Calculated properties

HISS predicts that an O atom in an interstitial position near the boundary between monoclinic ZrO₂(001) and amorphous SiO₂ (3.6 Å into the monoclinic ZrO2 from interface 1, bonded to 1 O + 3 Zr at charge +2, bonded to 3 Zr at charge -2) (remark: one site in one model; a metastable level in HSE06; the defect moves or rebonds away from this site; its depth differs with its charge; the same calculation in HSE06 missed its lab check) has a Fermi level above the monoclinic ZrO₂ VBM at which charge states +1 and 0 have equal formation energy of 1.47 eV and a Fermi level above the monoclinic ZrO₂ VBM at which charge states 0 and -1 have equal formation energy of 3.37 eV.
DFT (r2SCAN) predicts that a vacancy of O in ceria (CeO2) (Fm-3m) (net spin 0 μB at charge +2 and 1 μB at charge +1) (remark: depends on the cell's size; such energies were too low in their lab check) has a vertical photoionization energy for electron emission from charge state +1 of 0.27 eV and a vertical emission energy for radiative capture of a hole by the defect in charge state +1 of 1.96 eV.
rev-vdW-DF2 with spin-orbit coupling predicts that a bilayer of boron phosphide on WSSe (S-W-Se from the bottom) in AbA Cb stacking (anion positions in capital letters, lowest plane first, strained to remove the lattice mismatch) (remark: not checked against measurements) has a VBM at K relative to the vacuum level above of -4.824 eV, a projected weight of the highest-energy valence band state on layer 1 from the bottom of 90 %, a projected weight of the highest-energy valence band state on layer 2 from the bottom of 10 %, a K-point conduction-band minimum (CBM) measured from the upper-surface vacuum level of -4.443 eV, a layer-projected weight of the conduction band minimum (CBM) on layer 1 from the bottom of 2 % and a layer-projected weight of the conduction band minimum (CBM) on layer 2 from the bottom of 98 %.
r2SCAN+rVV10 gives Ru(EtCp)2 adsorbed on fluorinated rutile SnO2(110), with 4.7 terminal F and 4.7 bridging F per nm² (coverage 0.78 per nm², intact) (remark: the gap nearly closes, so it's sensitive to the cell and method) a net Bader charge of the adsorbate of 0.98 e, an adsorption-induced vacuum level shift of -3.61 eV and an absolute Hirshfeld spin moment of the adsorbate of 0.96 μ_B.
r2SCAN+rVV10 gives a surface Ge atom (bonded to 3 Ge, and to Si of the adsorbate; level with the adsorbate-free surface's top heavy atom) beside the adsorbed product of the step Ge-H* + Si2Cl6 → Ge-Si(SiCl3)Cl2* + HCl (SiCl3 = trichlorosilyl) on H–Ge(100)(2×1) with one Ge–H bond per dimer atom (adsorbed at a surface density of 0.78 × 10¹⁴ per cm²) (remark: the product may have lower forms) a Ge-Ge bond length (min) of 2.45 Å, a length of the longest germanium–germanium bond of 2.51 Å and a r(Ge_surf–Si_ads) of 2.38 Å.
DFT (r2SCAN) gives an extra Rh atom in hydrogenated amorphous silicon, with 10% H (charge -1, Fermi level at mid-gap, mean over cells' lowest sites) (remark: not checked against measurements; a learned potential made the glass; the glass settled further in some cells) an E_sol (ref. bulk Rh) of -1.60 eV and an E_sol (ref. free Rh atom) of -7.00 eV.
RPBE on rescaled PBEsol geometries predicts that a free-standing 1.27 nm diameter [110] nanowire of Co (Fm-3m) (30 atoms per repeat, 300 K, current along the wire) (remark: not checked against measurements) has a ballistic conductance for a Fermi level shift of -0.2 eV of 19.9 G₀, a ballistic conductance for a Fermi level shift of -0.1 eV of 19.5 G₀, a ballistic conductance for a Fermi level shift of +0.1 eV of 21.0 G₀ and a ballistic conductance for a Fermi level shift of +0.2 eV of 22.4 G₀.
DFT (r2SCAN) gives Se substituting for Si at the Lomer dislocation in Si (Fd3̄m, #227) (Burgers vector 1/2⟨110⟩, line along ⟨110⟩, glide plane (001), core structure: 5/7 ring, one defect per 15.4 Å of line) (remark: the crystal between the cell's cores is strongly sheared) a dNN(Se), bulk, q = +1 of 2.54 Å, a Löwdin atomic charge on Se in the bulk (q = +1) of 0.04 e and a Hirshfeld magnetic moment of Se in the bulk in charge state +1 of 0.05 μ_B.
DFT-PBEsol gives the band of the bend of CH bonded to two C and Co (mixed with the C-C stretch of CH bonded to two C and Co; the highest in wavenumber of 6 such; 2 modes per cell) at the reacting site after the step CoCp(CO)2 → Co(C5H5)(CO)* + CO* on bare iridium (111) substrate (cell area 1.0 nm²) (remark: such values missed their lab check in r2SCAN+rVV10; the product may have lower forms) a mean harmonic wavenumber weighted by IR intensity of 1398 cm⁻¹.
DFT (r2SCAN) gives O bound to the Nb vacancy in niobium boride NbB₂ (P6/mmm, #191) (nearest neighbors of O: 2 B) (remark: the real crystal is probably full of vacancies, unlike this ideal one; rough, from a coarse k-mesh) a trace of the relaxation volume tensor of 2.5 Å3.
r2SCAN ΔSCF on r2SCAN+rVV10 geometries gives a surface Si atom (bonded to O and 3 N, and to O of the adsorbate; 1.9 Å below the adsorbate-free surface's top heavy atom) beside intact adsorbed hexafluoroacetylacetone (enol) on a-Si₂N₂O with 1.7 NH₂/nm², 3.4 OH/nm² and 3.4 NH/nm² (adsorbed at a surface density of 0.85 × 10¹⁴ per cm²) (remark: its lab check passed, but had no case like this; one small patch, and a learned potential made the glass; the surface is metastable, as it has a lower form; at best metastable, as a reacted form is lower) a Si 2p3/2 BE (vs. E_vac of the adsorbate-free surface, one-point calibration to experiment) of 107.81 eV, a Si 2p3/2 binding energy shift relative to the substrate peak of 1.15 eV, a Si 2p3/2 BE shift from the substrate line (initial-state part only) of 1.31 eV and a Si 2p3/2 final-state shift vs. the substrate line of -0.16 eV.
binary-encounter-Bethe (BEB) theory on G0W0 levels//ωB97X-D3(BJ) gives gaseous TaF4(NiPr2) (name: (diisopropylamido)tetrafluorotantalum) (remark: not checked against measurements) a ⟨σ_ion v⟩ for Maxwellian electrons at kT_e = 2 eV of 2.7e-16 m³/s, a ⟨σ_ion v⟩ for Maxwellian electrons at kT_e = 3 eV of 2.9e-15 m³/s, a ⟨σ_ion v⟩ for Maxwellian electrons at kT_e = 5 eV of 2.4e-14 m³/s and a ⟨σ_ion v⟩ for Maxwellian electrons at kT_e = 10 eV of 1.5e-13 m³/s.